Computed values

(0001) face of β-Si₃N₄ bearing 6.0 NH₂ and 6.0 NH per 100 Å², reaction N-GaEt2* + N2H4 → N-GaEt(NHNH2)* + C2H6 (co-reactant's ligand exchange; following N-H* + GaEt3 → N-GaEt2* + C2H6; the grafted Ga is bonded to one N and one NH2 of the surface), 1.50 nm² surface cell by r²SCAN+rVV10 => length of the new Ga-N bond in the product 1.94 Å, length of the new H-N bond in the product 1.02 Å